| Crystal | Symmetry | System | Functional | Result |
|---|---|---|---|---|
| CaWO4 | I41/a | V substituting for Ca, 1 in 8 | PBEsol+DMFT | largest screened d-shell local moment in the paramagnetic phase 2.942 μ_B; maximum instantaneous local moment of a d shell 3.005 μ_B |
| Sc4HfAl2 | R-3m | (0001) surface, 14.5 Å film | r²SCAN | surface energy γ 1.29 J/m2 |